Calculated properties

Within SCAN, PbCrO4 in P21/c is found to have an E_f of -1.74 eV/atom. In experiments on PbCrO4 (P21/c), the formation enthalpy is -225.2 kcal/mol (single crystal, 298 K).
Within HSEsol, CsCl-type PdAl is found to have an E_f of -1.05 eV/atom. As measured, PdAl (phase not stated) has a formation enthalpy of -180 kJ/mol.